Zn2InAl3O8 [Cm], Au substituting for Zn (site 2 of 2), 1 in 4 | DFT-PBE | calculated largest energy gap near the Fermi level: 1.261 eV | calculated HOMO-LUMO energy gap ΔEHL: 0.238 eV
Cs3RbCl4 [No. 65] | HSE03 | calculated largest energy gap near the Fermi level: 6.025 eV | calculated HOMO-LUMO energy gap ΔEHL: 6.025 eV